Compound	Symmetry	Theory	Remark	Formation energy [eV atom⁻¹]
trigonal Sn2TaS3Se3	P3m1	r2SCAN+D3(BJ)	-	-0.6
rhombohedral Al2Bi2BaO7	R32	SevenNet-0 (machine-learned potential)	-	-2.3
tetragonal CuCo2Ru2	I4mm	rVV10	doubtful: it includes the strain energy of another functional's geometry	0.2
rhombohedral Pd2LaMg	R-3m	GGA-PBEsol	-	-0.7
cubic SnSr3S	Pm-3m	MS2	-	-1.2
rhombohedral SmAgS2	R-3m	GGA-PBEsol	-	-1.2
PbGa2	I4/mmm	BEEF-vdW	-	0.1
cubic Sn4Ni4Ru3FeMn4	P-43m	BEEF-vdW	doubtful: it includes the strain energy of another functional's geometry	-0.1
trigonal Sc3GaN3As	P3m1	MS2	doubtful: it includes the strain energy of another functional's geometry	-1.0
trigonal Co7Cu5	P3m1	r²SCAN	-	0.1
TiSnSe2Te2	P2/m	rVV10	-	-0.5
orthorhombic Sn2AuNiPd4	Pmmm	MS1	doubtful: it includes the strain energy of another functional's geometry	-0.4
TiZr3S4Se4	P3m1	rVV10	-	-1.3
tetragonal NiIr2HfGe2	P-4m2	GGA-PBEsol	-	-0.3
cubic CuCo4Ta	F-43m	RPA@PBEsol	doubtful: it includes the strain energy of another functional's geometry	0.0
tetragonal TaHfGe	I4/mmm	LDA	doubtful: it includes the strain energy of another functional's geometry	-0.6
cubic GaCsCl3	Pm-3m	LDA	-	-1.6
monoclinic AgKRbP	P21/m	GGA-PBEsol	-	-0.3
rhombohedral InCr2C	R3m	LDA	doubtful: it includes the strain energy of another functional's geometry	0.0
tetragonal Au2SrP2	I4/mmm	PET-OMat-S (machine-learned potential)	-	-0.5
rhombohedral Sn5Ge2C3	R3m	r²SCAN	-	0.6
hexagonal WCoP2	P63/mmc	SOGGA11	-	-0.6
hexagonal GaInSSe	P63mc	BEEF-vdW	-	-0.6
rhombohedral ZrSHCl	R3m	PET-OMAD-S (machine-learned potential)	doubtful: it includes the strain energy of another functional's geometry	-1.4